According to MACE-MPA-0+D3(BJ) (machine-learned potential), a Ge-for-Al substitution (site 2 of 4) in Al4Se3S [P3m1] (1 out of 16) has a ΔE_sub of 0.85 eV.
At the DFT-LDA level, N substituting for C in C [Fmmm] (1 in 48) (remark: doubtful: it includes the strain energy of another functional's geometry) shows a ΔE_sub of -0.02 eV.